Simulation summary

(110)-oriented Ba31CaN32SiTi7 surface (P1)
functional: DFT (r2SCAN)
surface energy per unit area: 0.58 J/m2

(101)-oriented NbO6V2 surface (P4_2/mnm)
functional: DFT (r2SCAN)
surface energy per unit area: 1.04 J/m2

(001)-oriented beta-ClHOZn surface
functional: DFT (r2SCAN)
surface energy per unit area: 0.13 J/m2

(121)-oriented orthorhombic perovskite GaHoO3 surface
functional: DFT (r2SCAN)
surface energy per unit area: 1.50 J/m2